Calculated properties

According to DFT-PBE, a neutral Ge monovacancy (VGe) in ordered Sn0.5Ge0.25Si0.25 in R3m, No. 160 (28-atom cell) has an avg. 1NN radial relaxation around the defect (+ outward, − inward) of -0.507 Å and a maximum atomic displacement in the host lattice of 2.156 Å.
According to DFT (LDA), the (010) face of NiAl3 (nickel trialuminide) in C2/m, No. 12 (4.2 Å film) has a work function φ of 4.49 eV.
According to DFT-PBEsol, the (110) face of L10 NiFe (10.5 Å film) has an average nearest-neighbour interatomic distance of 2.447 Å, a slab thickness between the outermost nuclei of 8.719 Å and a shortest interatomic contact of 2.424 Å.
According to DFT (LDA), a neutral P monovacancy (VP) (next to 3 Mo and 3 W) in Mo2 P4 Ta1 W1 in Cm, No. 8 (24-atom cell) has an electronic DOS in a window of about ±0.4 eV centered on the Fermi energy of 0.550 states/eV per atom.